First-principles data

HSE06 run on BaAgGa6 (P4/mmm) (remark: doubtful: the average over energy may be far from the value at the Fermi level itself, and can even change the other way) finished: D(E) averaged from about 0.4 eV below to about 0.4 eV above E_F = 0.260 states/eV per atom